With ωB97X-D3(BJ), we obtain for gaseous Ga(NH2)(NHtBu)2⁺ (doublet, cation of: amidobis(tert-butylamido)gallium) a distance from the Ga centre to the nearest ligand N atom of 1.778 Å, a maximum centre-to-ligand Ga–N distance of 2.000 Å, a smallest ∠(N–Ga–N) of 108 ° and a widest N–Ga–N angle of 144 °.